First-principles data

## hexagonal LiI
DFT-r2SCAN results
ΔHf: -1.4 eV/atom
experimental value: LiI (NaCl type, Fm-3m): formation enthalpy = -271.1 kJ/mol (298 K)

## Mn₄FeAl₅ (P4/mmm)
DFT-r2SCAN results
ΔHf: -0.3 eV/atom